Crystal & Space group & Case & Functional & Remark & Result \\
\hline
cubic Y2O3 & Ia-3 & Ge on Y's site next to interstitial O, charge +2, spin 1/2, on the Y site with 6 O at a mean 2.28 Å, about C1 symmetry, nucleus: Y with 6 O at 2.21 to 2.41 Å, 2.33 Å from the atom with the most spin & DFT-HSE06 & - & Voronoi atomic spin population ρ -0.006 electrons; net s-electron spin within the atom's projector augmented-wave sphere -0.001 electrons; integrated p spin density inside the atomic PAW sphere -0.004 electrons; integrated d spin density inside the atomic PAW sphere -0.007 electrons \\
m-HfO$_{2}$ & - & complex formed by a substitutional Sc impurity at the Hf site and an O vacancy, charge 0, spin 1/2, on the O site with 3 Hf at a mean 2.08 Å, about C1 symmetry, nucleus: Sc with 6 O at 2.05 to 2.23 Å, part of the defect, 4.1 Å from the atom with the most spin & r2SCAN on HSE06 geometries & - & Voronoi atomic spin population ρ 0.156 electrons \\
ordered Hf$_{0.5}$Zr$_{0.5}$O$_{2}$ & Pc & complex formed by a substitutional Al impurity at the Zr site and a substitutional W impurity at the Hf site, polar orthorhombic phase, Hf and Zr in alternate (001) planes, charge -1, spin 1, about C1 symmetry, nucleus: Hf with 7 O at 2.05 to 2.25 Å, 3.53 Å from the atom with the most spin & PBEsol on HSE06 geometries & - & Voronoi atomic spin population ρ 0.004 electrons \\
zinc-blende SiGe & F-43m & Ni on Si's site, an ordered alloy, charge +1, spin 1/2, about C3v symmetry, nucleus: Ge with 1 Ni at 2.31 Å and 3 Si at 2.41 Å, 2.31 Å from the atom with the most spin & PBEsol on HSE06 geometries & sensitive to the k-mesh & Voronoi atomic spin population ρ 0.137 electrons \\